DFT results

GeSi3O8 (Cmmm), neutral Si-on-Ge antisite, 48-atom cell, from the pure elements by GGA-PBE (remark: doubtful) => defect formation energy -3.1 eV
trigonal TiO2 (P3121, #152) by GGA-PBEsol => unit-cell parameter a 5.708 angstrom, c 6.269 angstrom, D_calc 2.249 g/cm^3, mean NN distance 1.807 angstrom, shortest interatomic distance 1.807 angstrom; vs experiment: TiO2 (tetragonal): density = 4.25 g/cm³ (theoretical (fully dense))
rock-salt TiN (Fm-3m), (001) surface, 4.2 Å film by LDA (VWN) (remark: doubtful: it includes the strain energy of another functional's geometry) => surface energy per unit area 1.9 J m-2
theta-Al2O3, (100) surface plane, thickness t = 17.2 Å by GGA-PBEsol => mean NN distance 1.791 angstrom, slab thickness between the outermost nuclei 15.35 angstrom, shortest interatomic distance 1.752 angstrom
hexagonal GeO2, neutral Ge vacancy defect (Vac_Ge), Ge-rich case, periodic cell with 27 atoms by GGA-PBEsol => defect formation energy 11.9 eV
GaP (P3m1), Hg substituting for Ga, 1 in 18 by SevenNet-0+D3(BJ) (machine-learned potential) => ΔE_sub 1.4 eV
Au, (111) film, about 12 Å thick by GGA-PBEsol => electronic density of states near the Fermi level (within about 0.2 eV) 0.302 states/eV per atom
InGaS2 (R3m), sheet, 1 layer by LDA (remark: doubtful) => VBM depth below vacuum 6.6 eV
trigonal GaCCl (P-3m1, #164), neutral H at an interstitial site (H_i), 24-atom host supercell by rev-vdW-DF2 => maximum host-atom displacement 0.592 angstrom
trigonal AgScP2S6 (P-31c, #163) by LDA => harmonic average of the effective mass of holes over crystal directions 1.398 m₀
TlAgAl2F8 (I4/mmm) by AM05 => electron effective mass m* 1.55 m₀
Ta2Co (I4/mcm) by revPBE (remark: doubtful: it includes the strain energy of another functional's geometry) => formation energy from the elements -0.2 eV per atom
orthorhombic TaTiS2 (Imm2, #44), (100) surface plane, thickness t = 6.6 Å by GGA-PBE => surface energy per unit area 1.5 J m-2
LiPN2 (I-42d), neutral N vacancy, 32-atom cell by HSEsol (remark: doubtful) => computed max. energy gap near EF 1.362 eV
trigonal ZnSnPbSe3 (P3m1, #156) by rev-vdW-DF2 => unit-cell parameter a 4.117 angstrom, c 10.38 angstrom
monoclinic SnZrS2Se2 (Pm, #6), freestanding sheet, number of layers: 1 by PBE+D3(BJ) (remark: doubtful) => work function Φ 5.9 eV